1. RuSb in Pnma, +0.8% biaxial strain parallel to (010): r2SCAN maximum distance from Sb to its first-shell neighbors 2.732 Å, out-of-plane strain normal to (010) -1.324 %
2. GaIn5As3Sb3 in Pmm2, +3.6% uniaxial strain parallel to [100]: r2SCAN maximum distance from Sb to its first-shell neighbors 2.838 Å, ⟨ε⊥⟩ -1.022 %
3. trizinc diantimonide in C2/m, -1.2% biaxial strain parallel to (010): r2SCAN maximum distance from Sb to its first-shell neighbors 3.337 Å, out-of-plane strain normal to (010) 0.679 %
4. SbAlCl6 in C2/m, -0.5% biaxial strain parallel to (010): HSE06+D3 maximum distance from Sb to its first-shell neighbors 2.317 Å, out-of-plane strain normal to (010) 0.917 %
5. ordered KSbS0.5Se1.5 in P1, pressurized to 2 GPa: HSE06 maximum distance from Sb to its first-shell neighbors 2.866 Å, volume change -10.69 %
6. ordered Ga0.5Al0.5As0.125P0.125Sb0.75 in Cm, pressurized to 1.5 GPa: r2SCAN maximum distance from Sb to its first-shell neighbors 2.657 Å, volume change -2.428 %
7. AgAu5Sn4Sb4 in P-1, pressurized to 2 GPa: r2SCAN maximum distance from Sb to its first-shell neighbors 3.101 Å, volume change -2.700 %
8. ordered HgSn0.5Ge0.5Sb1.5P0.5 in P1: PBEsol maximum distance from Sb to its first-shell neighbors 2.850 Å
9. ordered Al0.5In0.5B4P3Sb2 in Pm, +1% uniaxial strain parallel to [010]: HSE06 maximum distance from Sb to its first-shell neighbors 2.256 Å, ⟨ε⊥⟩ -0.151 %
10. Sc5Sb4S in Immm, -2.4% uniaxial strain parallel to [010]: r2SCAN maximum distance from Sb to its first-shell neighbors 2.956 Å, ⟨ε⊥⟩ 0.318 %
11. SbPbF7 in P-1, pressurized to 1 GPa: r²SCAN+rVV10 maximum distance from Sb to its first-shell neighbors 1.901 Å, volume change -2.326 %
12. SbAl4PAs4 in Imm2, at 4 GPa: r2SCAN maximum distance from Sb to its first-shell neighbors 2.763 Å, volume change -5.270 %
13. Tl2AgSb in Amm2: r2SCAN maximum distance from Sb to its first-shell neighbors 3.303 Å
14. In6NSb2PAs2 in Cm, +1.2% biaxial strain parallel to (001): r2SCAN maximum distance from Sb to its first-shell neighbors 2.926 Å, out-of-plane strain normal to (001) -1.250 %
15. Y6As2SbBi3 in C2/m, at 2 GPa: r2SCAN maximum distance from Sb to its first-shell neighbors 3.062 Å, volume change -2.881 %
16. GeBiSbTe4 in Cm, -2.4% biaxial strain parallel to (100): r²SCAN+rVV10 maximum distance from Sb to its first-shell neighbors 3.207 Å, out-of-plane strain normal to (100) 1.965 %
17. Bi2Sb4SeTe8 in Cm, +2.4% biaxial strain parallel to (001): HSE06+D3 maximum distance from Sb to its first-shell neighbors 3.242 Å, out-of-plane strain normal to (001) -2.740 %
18. Pb4Sb6S13 in P1, pressurized to 0.5 GPa: r²SCAN+rVV10 maximum distance from Sb to its first-shell neighbors 3.378 Å, volume change -1.382 %
19. indium antimonide in Cmcm, +0.5% biaxial strain parallel to (010): r2SCAN maximum distance from Sb to its first-shell neighbors 4.086 Å, out-of-plane strain normal to (010) -0.274 %
20. Ti4Ru6Bi2SbAs in Cm, -3% biaxial strain in the (001) plane: r2SCAN maximum distance from Sb to its first-shell neighbors 3.167 Å, out-of-plane strain normal to (001) 2.893 %
21. Zn2Sb2O7 in C2/m, +2.4% uniaxial strain parallel to [001]: HSE06 maximum distance from Sb to its first-shell neighbors 2.009 Å, ⟨ε⊥⟩ -0.746 %
22. In5SnSb2AsTe in P1: r2SCAN maximum distance from Sb to its first-shell neighbors 2.860 Å
23. Au6InSb in Pmm2, +3% uniaxial strain parallel to [100]: r2SCAN maximum distance from Sb to its first-shell neighbors 3.076 Å
24. In4AlP4Sb in Imm2: r2SCAN maximum distance from Sb to its first-shell neighbors 2.759 Å